We ran LAK on r2SCAN geometries on an O atom (bonded to 1 In and 2 Ga; 2.77 Å from the defect) at interstitial H (charge -1; as H on metal; nearest metals In at 1.9 Å, In at 1.9 Å, Zn at 3.0 Å, Ga at 3.3 Å and In at 3.4 Å) in a-In–Ga–Zn–O with cation ratio In:Ga:Zn = 2:2:1 (remark: such values missed their lab check; a learned potential made the glass; usually not the lowest form at this charge) and found that its nuclear quadrupole coupling constant C_Q of ¹⁷O is 4.77 MHz. We ran r2SCAN+rVV10 on Ti-doped monoclinic HfO2 (P21/c) with 18.8% of cation sites substituted (no applied stress, one SQS realization with cell contents Hf26Ti6O64) (remark: not checked against measurements) and found that its bulk modulus (Voigt–Reuss–Hill average) is 182 GPa and its isotropic aggregate shear modulus, (GV + GR)/2 is 97 GPa. When epitaxial Pt strained to the in-plane lattice of Zr(0001) is calculated with r2SCAN+rVV10 in VASP (remark: this method missed its lab check on wetting; the slab's magnetism may be an artefact), the average energy per atom to desorb the whole first monolayer as free atoms is 7.23 eV and the first-monolayer subsurface energy relative to the surface overlayer, per atom (negative if burial is favoured) is -0.06 eV. When the reaction (EtCp)* + O* → cyclo[C(CHCH3)CHCHCHCH]* + OH* on Ni(111) is calculated with harmonic transition-state theory on r2SCAN+rVV10//rev-vdW-DF2 (remark: the same calculation in rev-vdW-DF2 missed its lab check on barriers; the barrier may be too low, as DFT didn't follow the whole path), the log10 of the forward rate coefficient in s⁻¹ per surface site at 200 °C, for unit coverages of the reactants is 5.4, the log10 of the forward rate coefficient in s⁻¹ per surface site at 300 °C, for unit coverages of the reactants is 6.7, the log10 of the forward rate coefficient in s⁻¹ per surface site at 400 °C, for unit coverages of the reactants is 7.6 and the log10 of the site-normalized backward rate constant in s⁻¹ at unit coverages, 300 °C is 4.4. When Si nitride Si-N bond cleavage by H2F3⁻ (Si(NH2)3-N(SiH3)2 cluster, aqueous phase) (associative attack at 1 molar etchant, with 3 more water molecules included explicitly) is calculated with LC-ωPBE-D3(BJ)/SMD//B3LYP-D4 (remark: this method missed its lab check; the change with temperature is unreliable; probably overstates the barrier, as another protonated group would leave first; ωB97M-V's Si-N barriers are far below those from measured etch rates), the log10 of the pseudo-first-order Eyring rate constant per bond in s⁻¹ at 80 °C and 1 mol/L etchant is 1.7. We ran r2SCAN+rVV10 on the band of the Si-N stretch of NH2 bonded to Si (mixed with the motion of the slab's own bonds; 4 modes per cell) on (NH2 + H)/Si(100)-(2×1) with one pair on every dimer and all pairs oriented alike along the row (lateral cell size 1.2 nm²) (remark: not checked against measurements; this method's intensities are noisy on Si and Ge, and weak ones by twofold or more) and found that its IR intensity per cell with the field normal to the surface is 44 km/mol. When gaseous MoCl2(NH2) (name: amidodichloromolybdenum) is calculated with ωB97X-D3(BJ), the distance between the central Mo atom and a coordinating Cl atom is 2.272 Å, the Mo–N interatomic distance is 1.897 Å, the chlorine–molybdenum–chlorine angle is 125 ° and the ∠Cl–Mo–N is 118 °. When an isolated pair of neutral He and Ir atoms (lowest electronic state found, head-on collision, by centre-of-mass energy) is calculated with scalar-relativistic PBE0 (remark: not checked against measurements; lacks spin-orbit coupling, which matters here), the r_min at 1 eV is 1.609 Å, the r_min at 3 eV is 1.306 Å, the r_min at 10 eV is 1.089 Å, the r_min at 30 eV is 0.887 Å and the r_min at 100 eV is 0.661 Å.